bare (-111) surface of monoclinic HfO2, Br atom (in Br3Si; bonded to Si, and to Hf of the surface; one of 2 alike) of reacted SiBr4 (split into Br3Si (on Hf and O) and Br (on Hf)), coverage = 0.76/nm2 by r²SCAN+rVV10 (remark: other products may be lower) => bond length Br-Si 2.23 Å, bond length Br-Hf (to the surface) 3.33 Å, height above the adsorbate-free surface's top heavy atom 1.9 Å